{"formula": "amorphous InGaZnO4", "case": "reaction In-O + NH3 → In-NH2 + H-O of one molecule with one In-O bond, at one 2.09 Å bond picked for a low transition state, with the attacked In bonded to 5 O, and the leaving O to 1 Zn and 2 In at angles of 93° and 132° to the bond, in the product", "xc": "r2SCAN+rVV10", "remark": "a learned potential made the glass; other bonds change too", "d(In–O) between the attacked and leaving atoms [angstrom]": 5.08, "In–N_mol distance at the attacked In [angstrom]": 2.13, "d(N_molecule–H_transferred) [angstrom]": 2.32, "O(leaving)–H(transferred) distance [angstrom]": 0.97}